Simulation summary

[rev-vdW-DF2] orthorhombic ordered Ta0.5Nb0.5Bi (Pmm2, no. 25), -1% biaxial strain in the (010) plane: calculated Eg = 0.00 eV
[r2SCAN+rVV10] cubic CoPd3 (Pm-3m, no. 221): volume = 14.0 Å^3/atom